Crystal & Space group & System & Method & Remark & Result \\
\hline
SrMnRhGe2 & - & (100) film, about 8 Å thick, with Fe for the outermost Mn & PBEsol & - & N(E) within ~0.2 eV of E$_{F}$ 0.599 states/eV per atom; electron spin polarization in an energy window around E$_{F}$ -16.61 %; highest spin magnetic moment among all atomic sites 2.769 μB \\
ScMn$_{2}$Ga$_{4}$ (101) & I4/mmm, no. 139 & film thickness 11.9 Å & PBEsol & - & N(E) within ~0.2 eV of E$_{F}$ 0.626 states/eV per atom; electron spin polarization in an energy window around E$_{F}$ -12.47 %; highest spin magnetic moment among all atomic sites 2.860 μB \\
Fe$_{2}$Co$_{3}$ & - & (0001)-oriented slab, approximately 8 Å thick, {111} in cubic notation, with nickel replacing the outermost cobalt & PBEsol+SOC & - & N(E) within ~0.2 eV of E$_{F}$ 0.945 states/eV per atom; highest spin magnetic moment among all atomic sites 2.761 μB; max. abs. orbital moment on a single atom 0.070 μB \\
TiPt$_{2}$Al$_{4}$ (0001) & R$\bar{3}$m, no. 166 & film thickness 13.8 Å & HSE06 & - & N(E) within ~0.2 eV of E$_{F}$ 0.179 states/eV per atom; electron spin polarization in an energy window around E$_{F}$ -4.20 %; highest spin magnetic moment among all atomic sites 0.775 μB \\
Sc$_{5}$HfN$_{4}$ & - & (100)-oriented slab, ca. 13 Å thick, in the ordered crystal's own setting, outermost Sc sites occupied by In & r2SCAN & - & N(E) within ~0.2 eV of E$_{F}$ 0.308 states/eV per atom \\
RuCu & P-6m2 & (11-20) surface, 7.8 Å film & SOGGA & doubtful & N(E) within ~0.2 eV of E$_{F}$ 1.321 states/eV per atom \\
Ta$_{2}$NbW$_{3}$ (010) & Cmmm, no. 65 & film thickness 13.6 Å & PBEsol & - & N(E) within ~0.2 eV of E$_{F}$ 0.808 states/eV per atom \\
Ca$_{2}$PdAu & - & (010)-oriented slab, ca. 9 Å thick, in the ordered crystal's own setting, outermost Au sites occupied by Cu & HSE06 & doubtful & N(E) within ~0.2 eV of E$_{F}$ 0.375 states/eV per atom \\
Sc$_{2}$Ni$_{2}$Si (100) & Immm, no. 71 & film thickness 5.8 Å & PBEsol & - & N(E) within ~0.2 eV of E$_{F}$ 0.809 states/eV per atom \\
Ti$_{7}$Nb$_{3}$ (100) & C2/m, no. 12 & film thickness 13.0 Å & PBEsol & - & N(E) within ~0.2 eV of E$_{F}$ 1.651 states/eV per atom \\
Ta$_{3}$W$_{2}$Ru & P4/mmm, no. 123 & - & HSEsol & - & N(E) within ~0.2 eV of E$_{F}$ 0.382 states/eV per atom \\
MoRh$_{4}$Pt$_{4}$ & I4/mmm, no. 139 & - & PBEsol & - & N(E) within ~0.2 eV of E$_{F}$ 0.965 states/eV per atom; G$_{Hill}$ 147.8 GPa; Hill-averaged Young's modulus 380.2 GPa; elastic modulus C$_{11}$ 509.8 GPa; elastic modulus C$_{12}$ 154.9 GPa; elastic modulus C$_{13}$ 226.5 GPa \\